First-principles data

clean Pt(111) surface, one impact of a neutral 6.8 eV Xe atom, incident at 45° from the normal, on a line that passes 1.40 Å from Pt at the top and 1.12 Å from Pt at the top, slab at 0 K, at the moment of the greatest force on the projectile | PBEsol on r²SCAN geometries (remark: not checked against measurements; one trajectory, not a mean) | potential energy V (zero for the slab at rest with the projectile far away): 2.10 eV
bare W(100), one impact of a neutral 25 eV He atom, incident along the normal, on a line that passes 0.77 Å from W at the top and 1.23 Å from W 1.5 Å below the top, slab at 0 K, at the moment of the greatest force on the projectile | RPBE on r²SCAN geometries (remark: not checked against measurements; one trajectory, not a mean) | potential energy V (zero for the slab at rest with the projectile far away): 22.98 eV
Si(100)-(2×1), with one Br on each dimer atom, one impact of a neutral 25 eV H atom, incident along the normal, aimed at a point 0.1 Å from the highest Si atom, on a line that passes 0.77 Å from Br 2.1 Å above the top and 0.10 Å from Si at the top, slab at 0 K, at the moment of the greatest force on the projectile | RPBE on r²SCAN geometries (remark: not checked against measurements; one trajectory, not a mean) | potential energy V (zero for the slab at rest with the projectile far away): 17.00 eV
graphite(0001), one impact of a neutral 30 eV Ar atom, incident along the normal, aimed at a point 0.1 Å from the highest C atom, on a line that passes 0.10 Å from C at the top and 1.36 Å from C at the top, slab at 0 K, at the moment of the greatest force on the projectile | RPBE on r²SCAN geometries (remark: not checked against measurements; one trajectory, not a mean) | potential energy V (zero for the slab at rest with the projectile far away): 15.81 eV